DFT results

A surface Ru atom (bonded to H, 6 Al and 4 Ru, and to C of the adsorbate; 0.1 Å above the adsorbate-free surface's top heavy atom; one of 3 alike) beside reacted (benzene)(1,3-cyclohexadiene)ruthenium (split into C12H13Ru (on Al and Ru) and H (on Ru)) on pristine RuAl (110) facet (1.00 nm⁻² coverage) was studied in r2SCAN ΔSCF on r2SCAN+rVV10 geometries (remark: its lab check passed, but had no case like this; other products may be lower), where its Ru 3d5/2 relative binding energy (substrate line set to zero) equals 0.39 eV, its initial-state Ru 3d5/2 chemical shift referenced to the substrate signal equals 0.40 eV and its final-state (screening) contribution to the Ru 3d5/2 binding energy shift from the substrate line equals -0.01 eV.